Compound & Space group & Method & Result \\
\hline
LaAgTe2 & P-421m & r2SCAN+rVV10 & electron mass (in the ab plane) 0.40 m_e; electron mass (along c) 0.33 m_e \\
CdZnGeSe4 & I-4 & r2SCAN+rVV10 & electron mass (in the ab plane) 0.17 m_e; electron mass (along c) 0.18 m_e \\
monoclinic AgSbAsO₆ & C2/c & DFT-r2SCAN & electron mass (at 12° from the normal to the bc plane) 1.6 m_e; electron mass (along b) 3.8 m_e; electron mass (at 12° from c) 8.2 m_e \\
monoclinic CrZn₂Tl₃F₉ & C2/m & r2SCAN+U & electron mass (along b) 0.59 m_e; electron mass (at 6° from the normal to the ab plane) 0.76 m_e; electron mass (at 6° from a) 4.6 m_e \\
BaLa2Sc2O7 & P42/mnm & DFT-r2SCAN & electron mass (in the ab plane) 0.66 m_e; electron mass (along c) 6.8 m_e \\
monoclinic ordered Rb₀.₅K₁.₅CuAs & Pm & r2SCAN+rVV10 & electron mass (along b) 0.23 m_e; electron mass (at 2° from [10−1]) 0.69 m_e; electron mass (at 5° from [101]) 0.75 m_e \\
hexagonal Ga₃O₃N & P-6 & DFT-r2SCAN & electron mass (in the ab plane) 0.27 m_e; electron mass (along c) 0.25 m_e \\
triclinic C₆H₁₁ClNO₂Rh & P-1 & r2SCAN+rVV10 & electron mass (at 2° from [1−10]) 4.2 m_e; electron mass (at 4° from [110]) 9.8 m_e; electron mass (normal to the ab plane) 16 m_e \\
orthorhombic TmSmS₃ & Pnma & DFT-r2SCAN & electron mass (along b) 0.35 m_e; electron mass (along c) 0.39 m_e; electron mass (along a) 0.43 m_e \\
orthorhombic La₂NCl₃ & Ibam & DFT-r2SCAN & electron mass (along a) 0.89 m_e; electron mass (along c) 2.6 m_e; electron mass (along b) 3.8 m_e \\
SnMo5O8 & P21/c & r2SCAN+U & electron mass (at 7° from c) 3.2 m_e; electron mass (along b) 11 m_e; electron mass (at 7° from the normal to the bc plane) 16 m_e \\
rhombohedral BiSrBaAt & R3m & r2SCAN+rVV10 & electron mass (in the ab plane) 0.38 m_e; electron mass (along c) 0.39 m_e \\
triclinic C₂₂H₂₄O₄S₂ & P-1 & r2SCAN+rVV10 & electron mass (at 18° from [101]) 1.1 m_e; electron mass (at 28° from the normal to the ac plane) 2.1 m_e; electron mass (at 3° from [11−1]) 24 m_e \\
CaVO(AsO4) & P21 & DFT-r2SCAN & electron mass (along a) 0.58 m_e \\
triclinic FeK₄P₂S₈ & P-1 & r2SCAN+rVV10 & electron mass (at 25° from the normal to the bc plane) 1.8 m_e; electron mass (at 7° from [101]) 5.0 m_e; electron mass (at 2° from the normal to the ac plane) 20 m_e \\
monoclinic Ac₂NSeBr & C2/m & r2SCAN+rVV10 & electron mass (along b) 0.30 m_e; electron mass (at 16° from a) 0.48 m_e; electron mass (at 16° from the normal to the ab plane) 0.85 m_e \\
monoclinic Fe₂NaCl₆ & C2 & r2SCAN+U+rVV10 & electron mass (along c) 8.0 m_e \\
orthorhombic CeFrCl₅ & Immm & r2SCAN+U & electron mass (along a) 17 m_e \\
SrPo(BO3)2 & R-3 & DFT-r2SCAN & electron mass (in the ab plane) 0.89 m_e; electron mass (along c) 2.0 m_e \\
triclinic C₁₃H₉NO₅ & P-1 & r2SCAN+rVV10 & electron mass (at 8° from b) 4.5 m_e; electron mass (at 10° from the normal to the bc plane) 8.8 m_e \\
rhombohedral Ca₈SrSb₆ & R-3 & r2SCAN+rVV10 & electron mass (in the ab plane) 0.70 m_e; electron mass (along c) 0.81 m_e \\
monoclinic C₁₁H₁₉NO & P2₁ & r2SCAN+rVV10 & electron mass (along b) 1.7 m_e; electron mass (at 4° from the normal to the bc plane) 4.5 m_e; electron mass (at 4° from c) 34 m_e \\
trigonal YTl₃As₂O₆ & P-3m1 & DFT-r2SCAN & electron mass (in the ab plane) 2.4 m_e; electron mass (along c) 4.0 m_e \\
trigonal C₇H₃N₂NaO₆ & P3₁21 & r2SCAN+rVV10 & electron mass (in the ab plane) 16 m_e; electron mass (along c) 4.8 m_e \\
trigonal PuNiCeO₆ & P-31c & r2SCAN+U & electron mass (in the ab plane) 21 m_e; electron mass (along c) 9.6 m_e \\
orthorhombic Cu₂TlKBr₄ & I222 & r2SCAN+rVV10 & electron mass (along c) 2.3 m_e; electron mass (along b) 2.5 m_e; electron mass (along a) 3.4 m_e \\
monoclinic NdSO₄Cl & P2₁/c & DFT-r2SCAN & electron mass (along b) 1.3 m_e; electron mass (at 17° from [101]) 1.5 m_e; electron mass (at 2° from [10−1]) 1.8 m_e \\
orthorhombic HgNa₂Te₂ & Ibam & r2SCAN+rVV10 & electron mass (along c) 0.30 m_e; electron mass (along b) 0.36 m_e; electron mass (along a) 0.36 m_e \\
monoclinic Sn₄Co₂BaO₁₁ & C2/c & r2SCAN+U & electron mass (at 20° from a) 0.29 m_e; electron mass (along b) 0.30 m_e; electron mass (at 3° from [10−1]) 0.31 m_e \\
hexagonal AlFeLa₃S₇ & P6₃ & DFT-r2SCAN & electron mass (along c) 2.5 m_e \\
orthorhombic InLaSr₂Se₅ & Cmc2₁ & r2SCAN+rVV10 & electron mass (along a) 0.17 m_e; electron mass (along c) 0.28 m_e; electron mass (along b) 0.62 m_e \\
NaCdVCl6 & P-31c & r2SCAN+U+rVV10 & electron mass (in the ab plane) 9.3 m_e; electron mass (along c) 14 m_e \\